DFT results

At the r2SCAN ΔSCF on r2SCAN+rVV10 geometries level, a C atom (in a molecule with no bond to the surface; bonded to 3 H and N; one of 4 alike) of intact adsorbed Zr(NEtMe)4 on α-cristobalite SiO2(101) with 4.9 single silanols per nm² (coverage 0.61 per nm²) (remark: not checked against measurements; at best metastable, as a reacted form is lower) shows a ΔEB(C 1s) referenced to the mean of 4 C atoms bonded to 3 H and N in gas-phase TEMAZ of 0.10 eV, an initial-state part of the C 1s shift (relative to C bonded to 3 H and N in gaseous Zr(NEtMe)4, a mean over 4 such atoms) of 0.44 eV and a final-state (screening) part of the C 1s shift (relative to C bonded to 3 H and N in gaseous Zr(NEtMe)4, a mean over 4 such atoms) of -0.34 eV.
At the DD-PBE0 on HSE06 geometries level, the Cu-C pair (Cu_i–C_O) in α-Al2O3 (R-3c, rhombohedral) (charge +1, spin 1, about C1 symmetry, nucleus: Cu with 1 C at 1.89 Å, 5 O at 1.98 to 2.11 Å and 2 Al at 2.21 to 2.27 Å, part of the defect, 1.89 Å from the atom with the most spin) (remark: not checked against measurements) shows a ⁶³Cu quadrupole coupling constant CQ of -66.5 MHz.